PBEsol run on Sr6S5Se [C2/m, no. 12] finished: hole effective mass m_h* harmonically averaged over directions = 0.486 mₑ, Hill shear modulus = 33.56 GPa, Hill Young's modulus E_H = 82.76 GPa, VRH Poisson's ratio = 0.233, isotropic aggregate V_P = 4.970 km s⁻¹